Q: What does r²SCAN give for an O atom (bonded to 2 Ga and 1 Zn; 3.17 Å from the defect) at interstitial H (charge -1; as H on metal; nearest metals Zn at 1.6 Å, Zn at 1.8 Å, Ga at 2.8 Å, Ga at 3.0 Å and In at 3.1 Å) in amorphous InGaZnO4 quenched at 3 K/ps (remark: not checked against measurements; a learned potential made the glass; usually not the lowest form at this charge; without the cell's charged background, about 0.2 eV higher per unit of positive charge; with the core hole its sign may differ)?
A: The initial-state contribution to the O 1s binding energy shift from the average over O atoms in the defect-free film is -0.42 eV and the initial-state ΔBE(O 1s) vs. the same atom without the defect is -0.03 eV.